First-principles data

a-HfO2 slab with 6.7 surface OH per nm², tetrakis(dimethylamido)hafnium adsorbed on a full inhibitor layer of phenylphosphonic acid (bound by PhPO3H2 + OH* → PC6H5O3* + H* + H2O; 3.3 per nm²), less one molecule per cell,, 1.19 nm² supercell
functional: transition-state theory on optB88-vdW//r2SCAN+rVV10
remark: not checked against measurements; one patch of a glass that a learned potential made; with estimated vibrations
E_a(molecular desorption, 250 °C) in the Arrhenius rate law: 1.09 eV
common logarithm of k_des in s⁻¹ for the molecularly adsorbed species leaving intact at 150 °C: 6.1
common logarithm of k_des in s⁻¹ for the molecularly adsorbed species leaving intact at 250 °C: 8.6
common logarithm of k_des in s⁻¹ for the molecularly adsorbed species leaving intact at 350 °C: 10.3

clean (100)-oriented TiN surface, reaction Co(CO)3(NO) → Co(CO)2(NO)* + CO*, 1.16 nm² supercell
functional: r2SCAN+rVV10
remark: this method missed its lab check on barriers; from a constrained structure, not a true saddle; its electronic state is in doubt
transition-state level, with the zero of energy at the separated reactants: -1.69 eV

methylated amorphous SiO2 (a model of SiOCH), with 2.8 Si-CH3 and 1.4 OH per nm², reaction CCTBA → Co2(CO)5(C6H10)* + CO (CCTBA = dicobalt hexacarbonyl tert-butylacetylene), 1.45 nm² cell, gas at 10 Pa
functional: transition-state theory on optB88-vdW//r2SCAN+rVV10
remark: r2SCAN+rVV10 missed its lab check on sticking probabilities; from a constrained structure, not a true saddle; one patch of a glass that a learned potential made; the slab may have a lower form; with estimated vibrations
log10 of net reaction events per site per second at 150 °C, disregarding competing reactions: -10.4
log10 of net reaction events per site per second at 250 °C, disregarding competing reactions: -9.0
log10 of net reaction events per site per second at 350 °C, disregarding competing reactions: -8.1
log10 of net reaction events per site per second at 450 °C, disregarding competing reactions: -7.4

bare W(110), reaction Mo(NtBu)2(NMe2)2 → Mo(NtBu)(NMe2)2* + NtBu* (Mo(NtBu)2(NMe2)2 = bis(tert-butylimido)bis(dimethylamido)molybdenum) at a full inhibitor layer of butanethiol (bound by BuSH → C4H9S* + ½ H2; 6.1 per nm²), less one molecule per cell,, 1.48 nm² cell, gas at 10 Pa
functional: transition-state theory on r2SCAN+rVV10
remark: not checked against measurements; a surface atom is drawn up, over an unknown barrier; from a constrained structure, not a true saddle; its electronic state is in doubt; the final products' energy is unknown; the reference layer relaxed to a lower form; with estimated vibrations
log10 of net reaction events per site per second at 150 °C, disregarding competing reactions: -87.7
log10 of net reaction events per site per second at 250 °C, disregarding competing reactions: -72.2
log10 of net reaction events per site per second at 350 °C, disregarding competing reactions: -61.7

clean Ru(0001) surface, tetrakis(ethylmethylamido)hafnium adsorbed on a full inhibitor layer of pyridine (bound by pyridine → pyridine*; 2.5 per nm²), 1.57 nm² supercell, gas pressure 10 Pa
functional: transition-state theory on optB88-vdW//r2SCAN+rVV10
remark: not checked against measurements; with estimated vibrations
log10 θ_eq of the intact molecule at 250 °C, neglecting reactions: -6.4